Relaxed structures from a DFT study of Zr on Al's site in ScAl7N8 (Cm)

They can include metastable forms and reference structures, such as a clean host or a free molecule. Learned potentials proposed many of the starting structures, and made any amorphous part.

A periodic cell (Al27N32Sc4Zr, charge -2, atomic moments summing to 1.7 μB), relaxed in r2SCAN with forces of up to 0.44 eV/Å left:
64
Lattice="-5.0116 6.3218 5.4805 5.0116 6.3218 -5.4805 -5.0257 6.3218 -5.484" pbc="T T T"
Al 0.007 11.078 -8.197
N -0.679 9.547 -7.47
Al -2.526 9.481 -7.333
Al -2.457 12.642 -7.296
N -0.551 12.642 -7.286
Al -2.525 15.803 -7.333
Sc -0.011 9.338 -5.527
N -3.052 9.473 -5.477
N 2.088 9.47 -5.475
N -2.957 12.642 -5.475
N -3.052 15.811 -5.477
Al -4.989 9.443 -5.446
Sc -5.031 12.642 -5.35
Al -4.988 15.84 -5.446
Al -2.442 11.058 -4.564
Al -2.442 14.226 -4.564
Al -2.5 7.911 -4.494
Al 2.574 7.905 -4.549
N -5.565 7.955 -4.483
N -5.606 10.897 -4.51
N -0.577 11.129 -4.539
N -5.607 14.387 -4.51
N -5.565 17.328 -4.483
N -0.701 7.923 -4.238
N -3.054 11.034 -2.761
Al 0.012 11.054 -2.784
N -3.054 14.25 -2.761
N -3.113 4.739 -2.674
N 1.933 4.766 -2.718
Al -5.004 7.884 -2.717
N -3.113 7.902 -2.674
N 1.932 7.875 -2.718
Al -4.992 10.98 -2.726
Al -4.992 14.304 -2.726
Al 0.03 4.743 -2.611
Al 0.03 7.897 -2.611
N -5.664 12.642 -2.255
N -5.69 9.415 -1.99
N -0.587 12.642 -2
Al -7.498 12.642 -1.93
Al -2.462 12.642 -1.884
N -0.526 3.116 -1.773
Al -2.438 3.152 -1.812
Al -2.497 6.321 -1.8
N -0.608 6.32 -1.805
Al -2.437 9.489 -1.811
N -0.525 9.525 -1.773
Zr -5.114 12.642 -0.159
Al -4.984 6.32 0.034
N -3.023 6.32 0.047
N -2.924 9.492 0.006
Sc -5.023 9.624 -0.047
N -7.88 12.642 -0.036
N -2.817 12.642 -0.02
Al -2.458 4.699 0.94
N -5.588 7.833 0.942
Al -2.458 7.941 0.94
Al -2.437 11.057 0.932
Al -7.511 11.051 0.986
N -5.712 11.039 1.242
N -3.11 4.724 2.731
Al -4.999 7.909 2.696
N -3.11 7.915 2.731
Sc -4.993 6.32 5.429

A periodic cell (Al27N32Sc4Zr, atomic moments summing to 0.6 μB), relaxed in r2SCAN with forces of up to 0.27 eV/Å left:
64
Lattice="-5.0116 6.3218 5.4805 5.0116 6.3218 -5.4805 -5.0257 6.3218 -5.484" pbc="T T T"
Al 0.012 11.055 -8.193
N -0.661 9.493 -7.436
Al -2.533 9.48 -7.333
Al -2.459 12.642 -7.312
N -0.551 12.642 -7.304
Al -2.532 15.804 -7.333
Sc -0.026 9.427 -5.488
Al -4.988 9.465 -5.472
N -3.051 9.479 -5.479
N 2.062 9.468 -5.483
Sc -5.033 12.642 -5.45
N -2.962 12.642 -5.49
Al -4.988 15.819 -5.472
N -3.05 15.805 -5.48
Al -2.467 11.068 -4.566
Al -2.467 14.216 -4.566
Al -2.53 7.896 -4.51
Al 2.604 7.945 -4.526
N -5.564 7.99 -4.484
N -5.623 10.934 -4.539
N -0.592 11.143 -4.523
N -5.623 14.35 -4.538
N -5.563 17.295 -4.484
N -0.689 7.869 -4.359
Al -5 10.99 -2.8
Al 0.028 11.062 -2.772
Al -5 14.294 -2.799
N -3.107 4.728 -2.693
Al 0.013 4.746 -2.675
N 1.928 4.758 -2.735
Al -4.999 7.907 -2.713
N -3.107 7.913 -2.692
Al 0.013 7.894 -2.674
N 1.928 7.883 -2.735
N -3.082 11.049 -2.746
N -3.081 14.235 -2.747
N -5.631 12.642 -2.086
N -5.672 9.47 -1.956
N -0.577 12.642 -1.99
N -0.627 6.32 -1.892
Al -7.53 12.642 -1.899
Al -2.431 12.642 -1.924
N -0.532 3.132 -1.811
Al -2.446 3.154 -1.823
Al -2.514 6.32 -1.826
Al -2.445 9.487 -1.823
N -0.531 9.508 -1.81
Zr -4.922 12.644 -0.146
Al -4.993 6.32 0.02
N -3.041 6.32 0.021
Sc -5.038 9.534 -0.007
N -2.95 9.495 -0.002
N -7.943 12.642 -0.034
N -2.817 12.642 -0.018
Sc -0.018 12.642 -0.026
Al -2.476 4.717 0.922
Al -2.476 7.923 0.922
N -5.604 7.818 0.957
Al -2.407 11.018 0.955
Al -7.541 11.066 0.971
N -5.699 11.094 1.12
N -3.092 4.732 2.727
Al -4.984 7.9 2.708
N -3.092 7.908 2.727

A periodic cell (Al27N32Sc4Zr, charge -1), relaxed in HSE06 with forces of up to 0.11 eV/Å left:
64
Lattice="-5.0116 6.3218 5.4805 5.0116 6.3218 -5.4805 -5.0257 6.3218 -5.484" pbc="T T T"
Al 0.003 11.059 -8.194
N -0.679 9.516 -7.44
Al -2.542 9.487 -7.339
Al -2.467 12.642 -7.326
N -0.559 12.642 -7.305
Al -2.542 15.797 -7.339
Sc -0.003 9.365 -5.515
Al -4.99 9.475 -5.461
N -3.057 9.48 -5.486
N 2.087 9.491 -5.481
N -2.954 12.642 -5.498
Al -4.99 15.809 -5.461
N -3.057 15.804 -5.486
Sc -5.016 12.642 -5.428
Al -2.445 11.06 -4.579
Al -2.445 14.224 -4.579
Al -2.54 7.888 -4.507
N -5.56 7.992 -4.486
Al 2.603 7.953 -4.542
N -5.601 10.947 -4.511
N -0.574 11.121 -4.544
N -5.601 14.337 -4.512
N -5.56 17.292 -4.486
N -0.715 7.86 -4.349
N -3.061 11.046 -2.763
Al 0.025 11.054 -2.79
N -3.062 14.238 -2.763
N -3.118 4.731 -2.681
Al -0.008 4.754 -2.681
N 1.914 4.76 -2.749
Al -5.008 7.904 -2.713
N -3.118 7.909 -2.681
Al -0.008 7.887 -2.682
N 1.914 7.88 -2.749
Al -4.997 10.991 -2.746
Al -4.997 14.294 -2.746
N -5.662 12.642 -2.075
N -5.69 9.447 -1.96
N -0.564 12.642 -2.008
N -0.628 6.32 -1.859
Al -7.549 12.642 -1.888
Al -2.419 12.642 -1.938
N -0.528 3.131 -1.803
Al -2.442 3.155 -1.822
Al -2.516 6.32 -1.813
Al -2.441 9.486 -1.822
N -0.528 9.509 -1.803
Zr -4.896 12.64 -0.167
Al -4.996 6.32 0.023
N -3.037 6.32 0.032
N -2.924 9.471 0
Sc -5.014 9.598 -0.034
N -7.996 12.642 -0.03
N -2.761 12.642 -0.027
Sc -0.071 12.642 -0.03
Al -2.46 4.723 0.933
N -5.586 7.841 0.936
Al -2.46 7.918 0.933
Al -2.409 11.009 0.939
Al -7.552 11.074 0.974
N -5.727 11.102 1.132
N -3.098 4.73 2.727
Al -4.987 7.908 2.691
N -3.098 7.91 2.727

A periodic cell (Al27N32Sc4Zr, charge -1), relaxed in DD-RSH-CAM with forces of up to 0.13 eV/Å left:
64
Lattice="-5.0116 6.3218 5.4805 5.0116 6.3218 -5.4805 -5.0257 6.3218 -5.484" pbc="T T T"
Al 0.002 11.057 -8.197
N -0.68 9.517 -7.441
Al -2.543 9.487 -7.34
Al -2.466 12.642 -7.327
N -0.559 12.642 -7.306
Al -2.542 15.797 -7.34
Sc -0.002 9.368 -5.515
Al -4.991 9.476 -5.458
N -3.058 9.482 -5.485
N 2.088 9.492 -5.479
N -2.953 12.642 -5.499
Al -4.991 15.809 -5.458
N -3.058 15.802 -5.486
Sc -5.016 12.642 -5.43
Al -2.444 11.062 -4.579
Al -2.444 14.223 -4.579
Al -2.537 7.89 -4.505
N -5.561 7.993 -4.487
Al 2.604 7.954 -4.542
N -5.6 10.947 -4.51
N -0.574 11.122 -4.544
N -5.6 14.337 -4.51
N -5.562 17.292 -4.487
N -0.715 7.865 -4.348
N -3.06 11.045 -2.764
Al 0.024 11.056 -2.79
N -3.061 14.238 -2.764
N -3.12 4.731 -2.681
Al -0.01 4.754 -2.682
N 1.913 4.759 -2.749
Al -5.009 7.905 -2.716
N -3.12 7.909 -2.681
Al -0.009 7.887 -2.683
N 1.913 7.881 -2.749
Al -4.997 10.989 -2.746
Al -4.997 14.295 -2.746
N -5.661 12.642 -2.074
N -5.691 9.445 -1.96
N -0.565 12.642 -2.008
N -0.63 6.32 -1.861
Al -7.546 12.642 -1.888
Al -2.418 12.642 -1.939
N -0.529 3.13 -1.802
Al -2.44 3.155 -1.821
Al -2.518 6.32 -1.814
Al -2.44 9.486 -1.821
N -0.528 9.51 -1.802
Zr -4.899 12.639 -0.168
Al -4.997 6.32 0.025
N -3.037 6.32 0.033
N -2.924 9.47 0.001
Sc -5.014 9.595 -0.034
N -7.992 12.642 -0.028
N -2.763 12.642 -0.026
Sc -0.068 12.642 -0.03
Al -2.457 4.722 0.933
N -5.586 7.841 0.936
Al -2.458 7.919 0.933
Al -2.408 11.009 0.939
Al -7.549 11.072 0.976
N -5.727 11.097 1.134
N -3.099 4.731 2.727
Al -4.988 7.906 2.691
N -3.1 7.91 2.727
